PdSn3/AlN(0001)
functional: r²SCAN
interfacial energy: 1.82 J m-2

Al0.625Ga0.375As0.875P0.125/Al0.6875Ga0.3125As interface on a (001) Al0.6875Ga0.3125As substrate
functional: HSE06 with spin–orbit coupling
conduction band offset (Al0.6875Ga0.3125As relative to Al0.625Ga0.375As0.875P0.125): 0.030 eV
valence band offset (Al0.625Ga0.375As0.875P0.125 relative to Al0.6875Ga0.3125As): 0.005 eV
computed energy gap of Al0.625Ga0.375As0.875P0.125: 1.933 eV
computed energy gap of Al0.6875Ga0.3125As: 1.968 eV